First-principles data

formula  system  functional  upward displacement of the SiHO2 after 85.15 fs [Å]  upward displacement of the SiHO2 after 104.65 fs [Å]
Si0.5Ge0.5(100)-(2×1), with one H on each dimer atom, then modified (added O: 6.5 per nm²)  recoil ejection of SiHO2 from the surface, kick along the outward normal to the group SiHO2 as a whole with ligands that it shared with its neighbours, which has 1 Si-O, 1 O-Ge and 1 O-Si bonds to the surface and whose Si lies 1.21 Å below the highest atom, 1.22 nm² cell at 0 K, one trajectory after a recoil of 16.16 eV  r²SCAN molecular dynamics  3.50  4.04